First-principles data

Q: What does DFT-r2SCAN give for CdIn2Pb3 in Cmmm?
A: The total magnetic moment per atom is 0.00 Bohr magnetons per atom.

Q: What does DFT-r2SCAN give for stannite Cu2ZnSiTe4?
A: The total magnetic moment per atom is 0.00 Bohr magnetons per atom.

Task: estimate the DFT-r2SCAN result for TiMn2Ga5 in #139.
Answer: total magnetic moment per atom 0.74 Bohr magnetons per atom

Task: estimate the DFT-r2SCAN result for monoclinic LiYO2 in #14.
Answer: total magnetic moment per atom 0.00 Bohr magnetons per atom

Task: estimate the r2SCANh result for Ga2GeTe in #122.
Answer: total magnetic moment per atom 0.00 Bohr magnetons per atom

Q: What does DFT-r2SCAN give for SrLaMgTaO6 in #7?
A: The total magnetic moment per atom is 0.00 Bohr magnetons per atom.

Q: What does DFT-HSE06 give for rhombohedral LaGaO3 in #167?
A: The total magnetic moment per atom is 0.00 Bohr magnetons per atom.

Task: estimate the DFT-r2SCAN result for YPd2In in #194.
Answer: total magnetic moment per atom 0.00 Bohr magnetons per atom

Q: What does HSE06+D3 give for SnClF in #62?
A: The total magnetic moment per atom is 0.00 Bohr magnetons per atom.

Q: What does r2SCAN+rVV10 give for TlPbPS4 in #62?
A: The total magnetic moment per atom is 0.00 Bohr magnetons per atom.

Task: estimate the DFT-r2SCAN result for Ca2Pt7InP3 in #119.
Answer: total magnetic moment per atom 0.00 Bohr magnetons per atom

Task: estimate the r2SCAN+rVV10 result for Ba3OTe in #221.
Answer: total magnetic moment per atom 0.00 Bohr magnetons per atom

Task: estimate the DFT-HSE06 result for SrNb2O6 in #62.
Answer: total magnetic moment per atom 0.00 Bohr magnetons per atom

Task: estimate the r2SCAN+rVV10 result for Pt2ZnGa in #123.
Answer: total magnetic moment per atom 0.00 Bohr magnetons per atom

Task: estimate the DFT-r2SCAN result for HfNbFe4 in #216.
Answer: total magnetic moment per atom 1.26 Bohr magnetons per atom

Task: estimate the r2SCAN+rVV10 result for Y4MgS7 in #8.
Answer: total magnetic moment per atom 0.00 Bohr magnetons per atom

Q: What does DFT-r2SCAN give for Ba2NdAlO5 in #4 (remark: 4f moments left out)?
A: The total magnetic moment per atom is 0.00 Bohr magnetons per atom.

Task: estimate the DFT-HSE06 result for Ba2Bi2O5 in #14.
Answer: total magnetic moment per atom 0.00 Bohr magnetons per atom

Task: estimate the r2SCAN+rVV10 result for BaSc2Bi2O in #123.
Answer: total magnetic moment per atom 0.00 Bohr magnetons per atom

Q: What does DFT-r2SCAN give for Sc2CoGeSi in #12 (remark: the magnetic order is undecided)?
A: The total magnetic moment per atom is 0.00 Bohr magnetons per atom.

Q: What does DFT-HSE06 give for orthorhombic Ca2Sn?
A: The total magnetic moment per atom is 0.00 Bohr magnetons per atom.

Task: estimate the DFT-r2SCAN result for Fe2Pd in #227.
Answer: total magnetic moment per atom 1.99 Bohr magnetons per atom

Q: What does r2SCAN+U+rVV10 give for orthorhombic InS?
A: The total magnetic moment per atom is 0.00 Bohr magnetons per atom.

Task: estimate the DFT-r2SCAN result for SmCrO4 in #141 (remark: 4f moments left out; the magnetic order is undecided).
Answer: total magnetic moment per atom 0.17 Bohr magnetons per atom

Q: What does r2SCANh give for Cu2Ti3V(PO4)6 in P1 (remark: the magnetic order is undecided)?
A: The total magnetic moment per atom is 0.03 Bohr magnetons per atom.

Task: estimate the r2SCAN+rVV10 result for AlGe2Sb in #122.
Answer: total magnetic moment per atom 0.00 Bohr magnetons per atom

Task: estimate the r2SCAN+rVV10 result for Ta2O5 in C2.
Answer: total magnetic moment per atom 0.00 Bohr magnetons per atom

Q: What does DFT-r2SCAN give for KAg3Cd2 in Cmcm?
A: The total magnetic moment per atom is 0.00 Bohr magnetons per atom.

Q: What does DFT-r2SCAN give for Mn12Ge5 in #155 (remark: the magnetic order is undecided)?
A: The total magnetic moment per atom is 0.82 Bohr magnetons per atom.

Task: estimate the r2SCAN+rVV10 result for ZnSnF4 in #36.
Answer: total magnetic moment per atom 0.00 Bohr magnetons per atom

Task: estimate the r2SCAN+rVV10 result for olivine-type Mg2SiS4.
Answer: total magnetic moment per atom 0.00 Bohr magnetons per atom

Task: estimate the DFT-r2SCAN result for Zr2TiO6 in Pbcn.
Answer: total magnetic moment per atom 0.00 Bohr magnetons per atom